DFT results

crystal & symmetry & system & functional & remark & result \\
\hline
F4 Na1 V1 & #14 & (001) facet, 7.3 Å slab & HISS & - & calculated bandgap 4.80 eV \\
ordered GaSe0.75S0.25 & #12 & 2D form, 3-layer & rVV10 & doubtful & electron affinity 4.50 eV \\
Mg1 Pt1 Zr2 & #99 & (110) facet, 7.0 Å slab & PET-OMAD-S (machine-learned potential) & - & E_surf 1.47 J/m^2 \\
Co1 La4 Mg1 & #216 & - & LAK & - & DOS within ~0.4 eV of E_F 0.967 states/eV per atom \\
Se3 Ta1 & #11 & - & rev-vdW-DF2 & - & V/N 21.8 Å³ per atom \\
Sc2InS & R-3m & - & MACE-MPA-0 (machine-learned potential) & - & C44 56.20 GPa; Hill-averaged Poisson ratio 0.265; v_L (polycrystal) 5.336 km s⁻¹; transverse sound velocity v_t of the polycrystalline aggregate 3.018 km s⁻¹; θ_D from elastic constants 361.8 K \\
Co1 Cr4 In1 Se8 & #119 & P_Se center (next to 3 Cr and 1 In), 1-in-16 replacement & DFT-PBEsol & - & DOS within ~0.4 eV of E_F 0.413 states/eV per atom; spin polarisation in the vicinity of the Fermi level 73.52 %; total spin magnetic moment of the cell 18.64 μB; maximum spin magnetic moment on a single atom 2.832 μB \\
Ge1 In1 Sb1 Te4 & #160 & V_Sb⁰ center, 28-atom cell, μ_i = μ_i(pure element) & r²SCAN+rVV10 & - & defect formation enthalpy ΔH_f 1.45 eV \\
Fe1 Ga3 Sc4 & #123 & (110) facet, 11.3 Å slab & r²SCAN+rVV10 & - & DOS within ~0.2 eV of E_F 0.682 states/eV per atom \\
Ca1 Cd1 Pb1 & #189 & (10-10) facet, 20.0 Å slab & PET-OMat-S (machine-learned potential) & - & E_surf 0.61 J/m^2 \\
Au1 Ru2 Y3 & #123 & - & DFT-PBEsol & - & incompressibility 113 GPa \\
La6AgIn5 & Cmmm & - & optPBE-vdW & - & calculated bandgap 0.00 eV \\